Calculated properties

Formula & Space group & System & Theory & Remark & ΔE_f [eV] \\
\hline
NaSr2LaS4 & P2/m & neutral Sr vacancy (site 2 of 2), 32-atom cell, from the pure elements & MACE-MPA-0 (machine-learned potential) & - & 5.60 \\
Ba2SrReO6 & #12 & neutral barium-site vacancy, 30-atom cell, from the pure elements & r2SCAN+rVV10 & doubtful: it includes the strain energy of another functional's geometry & 3.91 \\
ZrTi3Zn8 & #156 & neutral titanium-site vacancy (next to 3 Ti, 12 Zn and 1 Zr), 36-atom cell, from the pure elements & r²SCAN & - & 2.57 \\
MgY2AlN & #123 & neutral yttrium-site vacancy, 30-atom cell, from the pure elements & HSE & doubtful: it includes the strain energy of another functional's geometry & 3.98 \\
CdHgSSe & Cm & neutral Se vacancy (next to 3 Cd and 1 Hg), 32-atom cell, from the pure elements & HSE & doubtful: it includes the strain energy of another functional's geometry & 2.07 \\
TaSnSe2 & #194 & neutral tantalum-site vacancy, 32-atom cell, from the pure elements & r²SCAN & - & 3.62 \\
KAs4O6Br & #191 & neutral oxygen-site vacancy, 36-atom cell, from the pure elements & DFT-LDA & doubtful: it includes the strain energy of another functional's geometry & 3.46 \\
Ga3Al5As8 & #25 & neutral arsenic-site vacancy (site 5 of 6), 64-atom cell, from the pure elements & HSE & doubtful: it includes the strain energy of another functional's geometry & 4.37 \\
Ti4RhPd & #123 & neutral rhodium-site vacancy, 54-atom cell, from the pure elements & vdW-DF2 & doubtful: it includes the strain energy of another functional's geometry & 2.12 \\
Ta2Pt2Se5Te3 & #156 & neutral selenium-on-tellurium antisite (site 2 of 3), 36-atom cell, from the pure elements & rev-vdW-DF2 & doubtful: it includes the strain energy of another functional's geometry & -0.71 \\
ScCo2In & #123 & neutral cobalt-site vacancy, 32-atom cell, from the pure elements & HSE & doubtful: it includes the strain energy of another functional's geometry & 0.36 \\
Al5N4P & #119 & neutral phosphorus-site vacancy, 50-atom cell, from the pure elements & r²SCAN & - & -0.45 \\